Calculated properties

Within PET-OMat-S (machine-learned potential), Ni2GeSi in Pmn21 is found to have a bulk modulus of 148 GPa.
cubic Ca3AsBr3 in Pm-3m, No. 221 was studied in PET-OMat-S (machine-learned potential), where its bulk modulus equals 35 GPa.
HfZrN2 in P-6m2 was studied in PET-OMAD-S (machine-learned potential), where its bulk modulus equals 236 GPa.
Within PET-MAD-S 1.6+D3(BJ) (machine-learned potential), monoclinic In4Se3S in Cm, No. 8 is found to have a bulk modulus of 30 GPa.